* Hf3As2S3(10-10) slab [P-62m, no. 189], 12.4 Å film: PW91 (remark: doubtful: it includes the strain energy of another functional's geometry) surface energy 1.35 J m⁻²
* Cu2InScO4 [P-3m1], (11-20) surface, 4.9 Å film: r2SCAN+D3(BJ) surface energy 1.37 J m⁻²
* WGeSi(010) slab [Cm, no. 8], 9.2 Å film: PBEsol N(E) within ~0.2 eV of EF 0.592 states/eV per atom
* hexagonal close-packed Al(10-10) slab, 7.4 Å film: MS2 vacuum work function 4.20 eV; vs experiment: Al (phase not stated): work function 4.28 eV (electrode, literature value used for barrier calculation)
* Ni3C [R-3c], (10-10) surface, 3.9 Å film: LDA (remark: doubtful: it includes the strain energy of another functional's geometry) surface energy 3.14 J m⁻²
* ZnMgO2(11-20) slab [R3m, no. 160], 9.8 Å film: PET-OMAD-S (machine-learned potential) surface energy 1.23 J m⁻²
* SnZrHfSe6 [P3m1, no. 156], Te on the Se site (site 6 of 6), 1 in 24: PBE (remark: doubtful: it includes the strain energy of another functional's geometry) substitution energy 0.82 eV
* Fe2Co5 [C2/m], (100) surface, 7.9 Å film: LDA (remark: doubtful: it includes the strain energy of another functional's geometry) surface energy 3.70 J m⁻²
* Bi5Sb3 [R3m, no. 160], As on the Sb site, 1 in 12: r2SCAN substitution energy 0.08 eV
* HfZrBr8 [P2], neutral Br vacancy (site 4 of 4), 30-atom cell: HSE06@PBE calculated widest band gap in the vicinity of the Fermi level 2.806 eV, calculated energy separation between the highest filled and lowest empty states 1.100 eV, net magnetic moment of the simulation cell (spin only) 1 Bohr magnetons, largest local spin magnetic moment μ_spin 0.305 Bohr magnetons
* Zr2TiHfO8 [P-1, no. 2]: LDA (remark: doubtful) conduction-band effective mass 0.93 mₑ
* LiNaSb2Se4(010) slab [Cm, no. 8], 11.5 Å film: PET-OMat-S (machine-learned potential) surface energy 0.08 J m⁻²
* TaHfS3Se [P3m1, no. 156], Y on the Hf site, 1 in 4: r2SCAN+rVV10 N(E) within ~0.4 eV of EF 0.337 states/eV per atom
* MoWGeSi3 [P4mm, no. 99], neutral Ge vacancy, 24-atom cell: PBEsol average nearest-neighbor outward relaxation at the defect site -0.052 Å, greatest distance moved by any host atom 0.150 Å
* Pt2Si(10-10) slab [P-62m, no. 189], 11.2 Å film: r2SCAN+rVV10 N(E) within ~0.2 eV of EF 0.246 states/eV per atom
* β-MoGe2 [I4/mmm, no. 139]: PBE N(E) within ~0.2 eV of EF 0.254 states/eV per atom, average Fermi velocity 3.870 10⁵ m/s